Simulation summary

When N substituting for O (site 3 of 4) in BaSrTi2O6 [P4mm] (1 in 18) is calculated with DFT-PBEsol, the net spin magnetisation per cell is 1 μB and the highest spin moment of any atom is 0.428 μB.